Calculated properties

Crystal & Space group & System & Functional & Remark & Result \\
\hline
pair of neutral Mo and Xe atoms in vacuum & - & in the lowest electronic state located & scalar-relativistic r2SCAN & - & energy gap between the two lowest electronic configurations found at 2.2 Å 0.12 eV; energy gap between the two lowest electronic configurations found at 2.4 Å 0.65 eV \\
anatase modification of TiO$_2$ & - & (001) epi layer, imposed strain = 50% of the fully clamped value on SrRuO$_3$, sp. gr. I41/amd & r2SCAN+rVV10 & not checked against measurements & strain energy E$_{strain}$ relative to the zero-stress cell 21.2 meV per formula unit; avg. in-plane stress (tensile +, compressive −) 5.6 GPa; biaxial strain (positive = tensile) 1.79 % \\
GaAs & F-43m & O on As's site at the As core of the 90° Shockley partial, Burgers vector 1/6⟨112⟩, line along ⟨110⟩, glide plane (111), core structure: glide set, with the double-period reconstruction, one defect per 16.0 Å of line & HSE06 on r2SCAN geometries & the same calculation in r2SCAN missed its lab check in Si; includes the potential of a charged line, which depends on the cell & defect–dislocation interaction energy, attraction counted as positive, Fermi energy 0.25 eV above the valence band edge 1.16 eV; defect–dislocation interaction energy, attraction counted as positive, Fermi energy 1.11 eV above the valence band edge 2.92 eV \\
the reaction CH3CH2CH2* → CH3CH2CH* + H* on Al-terminated γ-TiAl(110) & - & - & rev-vdW-DF2 & this method missed its lab check & activation barrier relative to the adsorbed reactant 0.68 eV \\